## bare AlN(10-10), band of the Mo-O stretch of O bonded to Al and Mo (mixed with the Al-O stretch of O bonded to Al and Mo; one mode per cell) at the reacting site after the step MoO2Cl2 → MoO2Cl* + Cl*, 0.9 nm² cell
DFT (PBEsol) results
remark: not checked against measurements; the product may have lower forms; rough, from few k-points
sum of the two in-plane components of the infrared intensity per cell: 970 km/mol

## atomic B on the Ni/Si-terminated NiSi(111) surface, axes b < a < c, 1.3 B atoms/nm², most stable site
rev-vdW-DF2 results
B vibrational frequency (lowest of three modes, frozen lattice): 310 cm⁻¹
B vibrational frequency (second highest of three modes, frozen lattice): 450 cm⁻¹
highest of three vibrational eigenfrequencies with only the B atom free to move: 594 cm⁻¹

## O at the 77° (9 -5 -4 -3)/(-3 8 -5 -7) asymmetric GB in hcp Ru, lowest arrangement found, 4.35 solute atoms per nm²
DFT (r2SCAN) results
remark: not checked against measurements
average E_seg per solute atom with respect to the preferred site in bulk Ru, negative if bound: -2.42 eV

## non-crystalline Al₂O₃ carrying 7.2 OH per nm² of surface, C atom (in C3H9Si; bonded to 3 H and Si; one of 3 alike) of the adsorbed product of the step O-H* + SiMe3(NMe2) → O-SiMe3* + HNMe2, coverage 0.90 per nm²
r2SCAN ΔSCF on r2SCAN+rVV10 geometries results
remark: its lab check passed, but had no case like this; one small patch, and a learned potential made the glass; the surface is metastable, as it has a lower form; the product may have lower forms
BE(C 1s) relative to E_vac of the surface prior to adsorption (single-line experimental calibration): 288.65 eV

## a free-standing (011) film of 8 cation layers cut from monoclinic (P21/c) Hf0.5Zr0.5O2, Hf and Zr in alternate planes, with 1 H2O taken up on each face per 38 Å² cell
one-shot HSE06 on r2SCAN+rVV10 orbitals and geometries results
remark: not checked against measurements; sensitive to the arrangement of H; the k-mesh can miss a band edge
average ionization potential of the two surfaces: 6.94 eV
mean electron affinity of the two faces: 1.35 eV
theoretical energy band gap (counting any surface states): 5.59 eV

## amorphous Si3N4 with 4.3 F and 4.3 NH per nm², surface Si atom (bonded to F and 2 N, and to O of the adsorbate; 0.7 Å below the adsorbate-free surface's top heavy atom) beside reacted H2O (split into OH (on Si) and H (on N)), coverage 0.86 per nm²
PBEsol ΔSCF on r2SCAN+rVV10 geometries results
remark: its lab check passed, but had no case like this; one small patch, and a learned potential made the glass; the surface is metastable, as it has a lower form; other products may be lower
BE(Si 2p3/2) relative to E_vac of the surface prior to adsorption (single-line experimental calibration): 108.03 eV
Si 2p3/2 CLS relative to the substrate component: 1.17 eV

## [1-210](10-14) STGB of hcp Ti
RPBE results
remark: not checked against measurements; the work of separation may be too high; may not be converged; may depend on the cell's size
W_sep: 3.20 J m-2

## single V atom on freestanding graphene containing a V6 pore (one missing hexagon), where it lands
r2SCAN+rVV10 results
remark: the spin state depends on the k-mesh
V magnetic moment (Hirshfeld): 2.31 μB
total spin moment M_tot: 1.98 μB

## gas-phase dissociative ionization e⁻ + LaCl2(OiPr) → LaCl2 + OiPr⁺ (rearranged) + 2 e⁻
ωB97M-V//ωB97X-D3(BJ) results
remark: not checked against measurements
thermodynamic energy threshold E_thr at 0 K: 10.68 eV

## beta-ditantalum hydride (C222, No. 21)
r2SCAN+rVV10//rev-vdW-DF2 results
remark: not checked against measurements
Δ_fH at T = 298 K, harmonic, referenced to Ta(s) + H₂(g) at p(H₂) = 1 bar: -0.178 eV atom⁻¹

## HBr on unpassivated GaN(10-10), coverage 1.01 per nm², reacted: split into Br (on Ga) and H (on N), 1 Br-H bond opened
ωB97M-V//r2SCAN+rVV10 results
remark: not checked against measurements; other products may be lower
ΔE_ads, reactive, from the gas phase (exothermic < 0): -3.34 eV

## F⁻-assisted hydrolysis of the Si–O bond in SiF₃-OSiH₃ (SiO₂ cluster model) in aqueous solution, 3 further explicit waters, etchant at 1 mol/L, associative path
r2SCAN-D4/SMD//B3LYP-D4 results
remark: this method missed its lab check; the change with temperature is unreliable
log10(k_Eyring/s⁻¹) per bond at 80 °C with 1 mol/L etchant: 4.9

## Cu–Nb pair (neutral atoms, isolated), lowest electronic state found, head-on collision, by centre-of-mass energy
scalar-relativistic CCSD(T) results
remark: not checked against measurements
r_min(E = 1 eV): 1.842 Å
r_min(E = 3 eV): 1.720 Å
r_min(E = 10 eV): 1.508 Å
r_min(E = 300 eV): 0.809 Å
r_min(E = 1000 eV): 0.604 Å
r_min(E = 3000 eV): 0.4258 Å

## ordered In₀.₇₅Al₀.₂₅As (P-43m, No. 215), silicon at an interstitial site, an ordered alloy
r2SCAN+rVV10 with HSE06 band edges results
remark: a charge may not be stable; a lower state may be missing; the guest may have taken a host atom's site; spin-orbit coupling matters here, and is left out; an unsure finite-size correction
trap level E_t − E_v (2+/4+): 0.18 eV
trap depth E_c − E_t (2+/4+): 0.85 eV

## rhodium aluminide (Pm-3m, No. 221), free-standing 2.32 nm thick (110) film, 11 atomic layers, 300 K, current along [001], by projection on atomic spheres
DFT (r2SCAN) results
proportion of the total ballistic conductance G_bal on the Al and Rh atoms of plane 1 from the top: 15.1 %
proportion of the total ballistic conductance G_bal on the Al and Rh atoms of plane 2 from the top: 9.5 %
proportion of the total ballistic conductance G_bal on the Al and Rh atoms of plane 3 from the top: 7.4 %
proportion of the total ballistic conductance G_bal on the Al and Rh atoms of plane 4 from the top: 7.0 %
proportion of the total ballistic conductance G_bal on the Al and Rh atoms of plane 5 from the top: 7.3 %
proportion of the total ballistic conductance G_bal on the Al and Rh atoms of plane 6 from the top: 7.2 %

## reactant-side complex (gas-phase ligand exchange, TaF₅ + Al(C₂H₅)₃ → Ta(C₂H₅)F₄ + Al(C₂H₅)₂F), singlet
ωB97X-D3(BJ) results
distance between the Al and F atoms that become bonded in the reaction: 2.05 Å
Al-F MBO (bond formed on reaction): 0.26

## fluorinated bixbyite In2O3(111), with 10.1 F per nm², band of the In-F stretch of F bonded to In (one mode per cell), 1.8 nm² cell
DFT (PBEsol) results
remark: such values missed their lab check in r2SCAN+rVV10; one of several forms of this termination; noisy force constants
ω_harm: 553 cm⁻¹

## reaction RhH(PF₃)₃(g) → Rh(PF₃)₃(g) + H(g)
PBE0-D3(BJ)//ωB97X-D3(BJ) results
remark: not checked against measurements
bond cleavage energy at 0 K: 3.06 eV

## adsorbed MoO(CH₃)Cl₂ on Mo(110)
rev-vdW-DF2 results
remark: a bond is so stretched that an adsorbate may be little more than its pieces; some starts fell apart, so it may be short-lived
longest C-H bond length in the adsorbate: 1.15 Å
length of the Mo–Cl bond in the adsorbed state: 2.47 Å
length of the Mo–O bond in the adsorbed state: 1.88 Å

## o-hafnia (Pca2₁, No. 29), hydrogen at an interstitial site adjacent to an oxygen self-interstitial, in its lowest form at each charge
DFT (r2SCAN) results
remark: not checked against measurements
ΔV_rel (q = -1, E_F = E_V): 9.8 Å³
relaxation volume in charge state -1 with the Fermi level at the conduction band minimum: 8.0 Å³
strain derivative of the defect formation energy, dE_f/dε, for biaxial tension in the (001) plane, q = -1, E_F at the VBM: -108 meV/%
strain coefficient of the formation energy for uniaxial stress along [100], tension positive, charge state q = -1, E_F = VBM: -32 meV/%

## α-quartz silicon dioxide (P3₂21, No. 154), chromium dopant on a silicon site, charge +1, spin 1/2, about C2 symmetry, nucleus: O with 2 Si at 1.60 to 1.63 Å, 3.5 Å from the atom with the most spin, mean of 2 alike
hybrid DFT (HSE06) results
Fermi contact hyperfine coupling a_iso of ¹⁷O: -1.02 MHz
oxygen-17 anisotropic hyperfine constant b, defined by A∥ = a + 2b: -0.44 MHz
eQV_zz/h at the ¹⁷O nucleus: -5.46 MHz
η: 0.11
integrated spin magnetization in the atom's Voronoi volume: 0.001 electrons
p-projected spin magnetization within the atom's PAW sphere: 0.001 electrons

## transition state in the aqueous cleavage of the Y-O bond of YCl2(H2O)-OY(OH)2(H2O) (a cluster model of Y2O3) by OH⁻, 3 further explicit waters, etchant at 1 mol/L, hydrolysis; at this point: Y-O breaks
ωB97M-V/SMD//B3LYP-D4 results
Wiberg bond index of the Y–O bond to the leaving group: 0.05
charge of the central Y in Knizia's intrinsic atomic orbital scheme: 1.29 e
q_IAO(leaving O): -0.90 e

## wurtzite GaN alloyed with Mg and Mo at 6.25% and 2.08% of the cation sites, respectively, stress-free, one quasi-random Ga44Mg3MoN48 cell
hybrid DFT (HSE06) results
remark: not checked against measurements
open-circuit LA velocity along c, v_L^D: 7.91 km/s

## substitutional Zr at a top-layer Al site of the Al-terminated θ-CuAl₂(001) surface
RPBE on rescaled rev-vdW-DF2 geometries results
remark: the same calculation in rev-vdW-DF2 missed its lab check on pure metals
E_sub (Zr replacing Al, solid Zr and Al as references): -0.20 eV
segregation energy E_seg with respect to the same type of site at a depth of 4.7 Å (negative if this site is favoured): 0.31 eV